B2GP-PLYP-D3(BJ)//ωB97X-D3(BJ) gives the gas-phase ion-pair formation e⁻ + GeCl3(hfac) → GeCl2(hfac)⁺ + Cl⁻ + e⁻ (hfac: hexafluoroacetylacetonato) (remark: not checked against measurements) a 0 K thermochemical threshold energy of 6.81 eV.

LDA on rescaled PBEsol geometries gives the open step along [11-2] on the (111) surface of NiSi2 (fluorite structure, unreconstructed, one layer high) (remark: not checked against measurements; not resolved from the numerical error) a step-step repulsion strength A (energy per length A/w² at step spacing w) of -20 meV Å.

DD-r²SCAN predicts that the Nb_Hf-La_Hf complex in m-HfO2 (lowest-energy configuration for each charge state) (remark: not checked against measurements) has a relaxation volume in charge state +1 with the Fermi level at the valence band maximum of 9.7 Å³ and a ΔV_rel (q = +1, E_F = E_C) of 11.0 Å³.

r²SCAN+rVV10//rev-vdW-DF2 gives the reaction MoH2Cp2* → MoH2(cyclo[CCHCHCHCH])(Cp)* + H* on Mo(110) precovered with 10.3 CO per nm² (slab area 1.75 × 10⁻¹⁴ cm² per cell) (remark: the same calculation in rev-vdW-DF2 missed its lab check on clean surfaces' barriers; the barrier may be far too high, as the path may not begin at the reactant's lowest pose) a change in transition-state energy from the clean surface, with both energies relative to the gas of 2.45 eV.

PBEsol gives wurtzite AlN co-doped with Zn (16.7% of cation sites) and Ge (16.7% of cation sites) (unstressed, one Al32Zn8Ge8N48 SQS, uniform polarity inversion across the flat-layer hexagonal state) (remark: the same calculation in r2SCAN+rVV10 missed its lab check; real films switch at far lower fields) an intrinsic coercive field for forward switching, from the steepest slope of the energy path of 35.3 MV/cm and an intrinsic coercive field from the maximum slope of the switching path, backward of 34.3 MV/cm.

r²SCAN+rVV10 predicts that the ligand transfer F* + SiBr(CH3)3 → Br* + SiF(CH3)3, which hands Br to a top Zn atom (originally bonded to 4 F and 1 O) on fluorinated wurtzite ZnO (10-10) surface with an F coverage of 11.9 nm⁻² (periodic surface cell, 1.34 nm² in area) (remark: the surface is metastable, as it has a lower form) has a bromine-zinc distance in the transition-state geometry, for the bond that forms of 2.51 Å, a silicon-fluorine distance in the transition-state geometry, for the bond that forms of 2.00 Å, a silicon-bromine distance in the transition-state geometry, for the bond that breaks of 2.67 Å, a fluorine-zinc distance in the transition-state geometry, for the bond that breaks of 2.13 Å and a lower bound on the magnitude of the transition-state imaginary frequency of 113 cm^-1.

HSE06 on r²SCAN+rVV10 geometries gives wurtzite GaN co-doped with Li (16.7% of cation sites) and Nb (16.7% of cation sites) (fully relaxed, one Ga32Li8Nb8N48 SQS, lowest unconstrained polarization switching pathway found for 48 f.u.) (remark: not checked against measurements) an energy barrier for polarization reversal of 51.6 meV per formula unit.

HSE06 gives a Ga dangling bond (backed by three N) with added OH near the interface of SiO2 on the polar faces of Al0.25Ga0.75N (0.6 Å into the Al0.25Ga0.75N from interface 1, the metal face, (0001), of Al0.25Ga0.75N against SiO2) (remark: one site in one model; the site was built around H, so may be tight; a lower structure may be missing; the passivant also bonds to other atoms; not checked against measurements) an OH binding energy (positive = bound) vs. the free radical, charge state 0 before and after of 4.62 eV, a binding energy of OH (positive for bound) referenced to the free OH radical, E_F at the valence-band maximum of Al0.25Ga0.75N of 1.70 eV, a binding energy (positive if bound) relative to a free OH radical, Fermi level at mid-gap of Al0.25Ga0.75N of 3.40 eV and a binding energy relative to the gas-phase OH radical (positive when bound), Fermi energy at the CBM of Al0.25Ga0.75N of 4.62 eV.

HSE06-D3(BJ)//r²SCAN+rVV10 with a ωB97M-V cluster correction gives the etch step (*Si)2(*SiI)SiI + HF(g) → (*Si)2(*SiI)SiF + HI(g) (HF replacing I) on (2×1)-reconstructed Si(100) surface with each dimer atom capped by a single I (simulation box with 1.18 nm² in-plane area) (remark: not checked against measurements; includes the strain of a crowded layer) a ΔE_ads prior to reaction (< 0 when bound) of -0.19 eV, a ΔE (separated reactants → separated products) of -0.16 eV, an energy of reaction from infinitely separated reactants to surface-bound products prior to desorption of -0.52 eV and a desorption energy of the gas-phase product of 0.36 eV.

optB88-vdW//rev-vdW-DF2 predicts that the reaction Ir(CH2CHCHCH2)(Cp)* → Ir(CH2CHCCH2)(Cp)* + H* on Ir(111) precovered with 1.9 (Cp) per nm² (slab area 1.61 × 10⁻¹⁴ cm² per cell) (remark: the same calculation in rev-vdW-DF2 missed its lab check on clean surfaces' barriers; the layer has a lower arrangement that the search missed; it binds differently on the clean surface) has a change in transition-state energy from the clean surface, with both energies relative to the gas of 0.07 eV.

rev-vdW-DF2 predicts that SiH2I2 on Ru/Si-terminated RuSi(110) (CsCl type) with 7.2 Cl/nm² precoverage (slab area 0.97 × 10⁻¹⁴ cm² per cell) (remark: the layer rearranges into a higher form than its reference, and a lower one may exist; an adsorbed state may be short-lived) has a shortest interfacial I–Ru bond, adsorbate I to surface Ru of 2.76 Å, a longest I-Si bond length in the adsorbate of 2.54 Å and a silicon–hydrogen bond length in the adsorbate of 1.48 Å.

HSE06 (partly with r²SCAN force constants) + T-matrix and Boltzmann transport gives W on B's site in zinc-blende BP (F-43m) (neutral, 1 unpaired electron) (remark: the same calculation in r2SCAN missed its lab check; leaves out scattering by the defect's spin or reorientation; rough, as it's largely extrapolated to long waves; rough, as its electronic state depends on the k-points; the force constants are rough) a lattice thermal conductivity at room temperature for a defect concentration of 1 × 10²¹ cm⁻³ of 28.1 W/mK.

r²SCAN with HSE06 band edges predicts that the point defect Rh_Ga in zinc-blende GaP (remark: less sure for a partly filled d or f shell) has a trap level E_t − E_v (+/0) of 0.53 eV, a trap depth E_c − E_t (+/0) of 1.73 eV, a trap level E_t − E_v (0/-) of 1.28 eV, a trap depth E_c − E_t (0/-) of 0.98 eV, a trap level E_t − E_v (-/2-) of 1.66 eV and a trap depth E_c − E_t (-/2-) of 0.60 eV.

PBEsol at r²SCAN's lattice gives the complex formed by Si-site vanadium and Si-site Mg in 4H-SiC (#186) (4H polytype, charge +1, Cs symmetry, local vibrational mode: the 3rd highest of 4, mostly of atoms other than the defect's Mg, in a phonon gap) (remark: its lab check passed, but had no case like this) a harmonic vibrational frequency of 642 cm^-1.

HSE06 gives a Si dangling bond (backed by two Si and one O) with added O near the interface of Al2O3 on Si(001) (0.6 Å into the Si from interface 2, the lower (001) face of Si against Al2O3) (remark: one site in one model; the passivant also bonds to other atoms) a net spin magnetic moment in charge state -1 of 0.00 μB, a nearest-neighbor distance of the O atom, to Si, charge state -1 of 1.615 Å and an IAO charge of the O atom, charge state -1 of -0.90 e.

r2SCAN gives N lattice diffusion in bcc Ta (remark: this method missed its lab check) an excess energy of N on a substitutional site over the most favorable N configuration there of 2.77 eV and an interstitial N energy relative to the most stable N site there of 0.00 eV.